Computed values

AM05 gives AlAs4GaIn6Sb4 in #6 (remark: doubtful: it includes the strain energy of another functional's geometry) an E_mix (ref. In3GaAs2Sb2 and In3AlAs2Sb2, both R3m) of 0.426 meV atom⁻¹.